DFT results

L12 Pt$_{3}$Sn; PBE; bulk modulus 198 GPa